{"compound": "Ag3ScCa2", "space_group": "P4/mmm", "method": "PET-OMat-S (machine-learned potential)", "enthalpy of formation [eV per atom]": -0.30}
{"compound": "Li4OI2", "space_group": "I4/mmm", "method": "DFT (LDA)", "enthalpy of formation [eV per atom]": -1.75}
{"compound": "NbNiB", "space_group": "P-62m", "method": "hybrid DFT (HSE06)", "remark": "doubtful: it includes the strain energy of another functional's geometry", "enthalpy of formation [eV per atom]": -0.55}
{"compound": "K2Cs2OI2", "space_group": "I4/mmm", "method": "SevenNet-l3i5 (machine-learned potential)", "enthalpy of formation [eV per atom]": -1.43}
{"compound": "Ag2Pt3Mg", "space_group": "P-3m1", "method": "hybrid DFT (HSE06)", "enthalpy of formation [eV per atom]": -0.28}
{"compound": "Rh2AlSi", "space_group": "P4/mmm", "method": "hybrid DFT (HSE06)", "remark": "doubtful: it includes the strain energy of another functional's geometry", "enthalpy of formation [eV per atom]": -1.07}
{"compound": "InCu2SiS4", "space_group": "I-42m", "method": "rev-vdW-DF2", "remark": "doubtful: it includes the strain energy of another functional's geometry", "enthalpy of formation [eV per atom]": -0.51}
{"compound": "HfIr2Cu", "space_group": "I4/mmm", "method": "revTPSS", "remark": "doubtful: it includes the strain energy of another functional's geometry", "enthalpy of formation [eV per atom]": -0.49}
{"compound": "Zn2AgLu", "space_group": "Fm-3m", "method": "DFT (PBEsol)", "enthalpy of formation [eV per atom]": -0.27}
{"compound": "La2PdCuAl4", "space_group": "Amm2", "method": "hybrid DFT (HSE06)", "enthalpy of formation [eV per atom]": -0.67}
{"compound": "W3SnS6Se2", "space_group": "P3m1", "method": "r²SCAN+D3(BJ)", "enthalpy of formation [eV per atom]": -0.65}
{"compound": "Zn2Ti3Hf", "space_group": "P4mm", "method": "DFT (r2SCAN)", "enthalpy of formation [eV per atom]": -0.18}
{"compound": "YZr3Al8", "space_group": "R3m", "method": "DFT (PBEsol)", "enthalpy of formation [eV per atom]": -0.53}
{"compound": "AgRuMo4W2", "space_group": "Pmmm", "method": "DFT (LDA)", "remark": "doubtful: it includes the strain energy of another functional's geometry", "enthalpy of formation [eV per atom]": 0.25}
{"compound": "Ga4TeSe2S", "space_group": "Cm", "method": "r²SCAN+rVV10", "enthalpy of formation [eV per atom]": -0.62}
{"compound": "Rb2TeO2F4", "space_group": "I4/m", "method": "DFT (r2SCAN)", "enthalpy of formation [eV per atom]": -2.24}
{"compound": "P2Sb2S3", "space_group": "R-3m", "method": "HSE06+D3(BJ)", "enthalpy of formation [eV per atom]": 0.11}
{"compound": "Pt3Pd3Ag3CdIn2", "space_group": "Cmm2", "method": "MS-B86bl", "enthalpy of formation [eV per atom]": -0.25}
{"compound": "Ti2Ta4C3", "space_group": "P3m1", "method": "r²SCAN+SOC", "enthalpy of formation [eV per atom]": -0.73}
{"compound": "NaCaSCl", "space_group": "R3m", "method": "DFT (LDA)", "enthalpy of formation [eV per atom]": -2.03}
{"compound": "Rh6TiV", "space_group": "P4/mmm", "method": "SCAN+rVV10", "remark": "doubtful: it includes the strain energy of another functional's geometry", "enthalpy of formation [eV per atom]": -0.60}
{"compound": "Ag2MgSe4", "space_group": "I41/a", "method": "WC", "remark": "doubtful: it includes the strain energy of another functional's geometry", "enthalpy of formation [eV per atom]": -0.27}
{"compound": "Zn4Au3AgZr4", "space_group": "Imm2", "method": "SevenNet-0 (machine-learned potential)", "enthalpy of formation [eV per atom]": -0.39}
{"compound": "Ti2TaNb3", "space_group": "Cmmm", "method": "revTPSS", "remark": "doubtful: it includes the strain energy of another functional's geometry", "enthalpy of formation [eV per atom]": 0.05}
{"compound": "CuBaGe3", "space_group": "I4mm", "method": "rev-vdW-DF2", "enthalpy of formation [eV per atom]": -0.37}
{"compound": "MoV", "space_group": "Fd-3m", "method": "DFT (r2SCAN)", "enthalpy of formation [eV per atom]": -0.11}
{"compound": "MgZn4Te5", "space_group": "I-4m2", "method": "DFT (r2SCAN)", "enthalpy of formation [eV per atom]": -0.65}
{"compound": "Li2SnGeBr6", "space_group": "R3", "method": "DFT (r2SCAN)", "enthalpy of formation [eV per atom]": -1.21}
{"compound": "Na2LaSbTe4", "space_group": "P2/m", "method": "MS-B86bl", "enthalpy of formation [eV per atom]": -0.96}
{"compound": "Be2GeSiP4", "space_group": "I-4", "method": "GAM", "enthalpy of formation [eV per atom]": -0.05}
{"compound": "Al4InN2Sb3", "space_group": "R3m", "method": "DFT (r2SCAN)", "enthalpy of formation [eV per atom]": -0.08}
{"compound": "PdZr6Sb", "space_group": "Pm-3", "method": "MACE-MPA-0 (machine-learned potential)", "enthalpy of formation [eV per atom]": -0.40}